According to DFT-r2SCAN, ordered Cd0.2Zn0.8S [P3m1] (+1% isotropic strain within the (0001) plane) has a (0001) out-of-plane strain of -0.626 %.

According to rev-vdW-DF2, CuGe2SnO5 [P3m1] (+1.5% isotropic strain within the (0001) plane) has a (0001) out-of-plane strain of -2.108 %.

At the DFT-PBEsol level, Hf2V3N5 [R-3m] (-0.8% isotropic strain within the (0001) plane) shows a (0001) out-of-plane strain of 0.712 %.

At the DFT-PBEsol level, NiB [P63/mmc] (+2% biaxial strain in the (0001) plane) shows a (0001) out-of-plane strain of -2.208 %.

According to DFT-PBEsol, In3AlGa2P6 [P31m] (+2% isotropic strain within the (0001) plane) has a (0001) out-of-plane strain of -0.952 %.

According to DFT-PBE, Li9Sn4 [P63/mmc] (-0.8% biaxial strain in the (0001) plane) has a (0001) out-of-plane strain of 0.053 %.

At the DFT (LDA) level, ordered Sc0.8In0.2N [R-3m] (-1% isotropic strain within the (0001) plane) shows a (0001) out-of-plane strain of 0.537 %.

At the DFT-PBEsol level, LiAuF6 [R-3] (-1.6% isotropic strain within the (0001) plane) shows a (0001) out-of-plane strain of 1.142 %.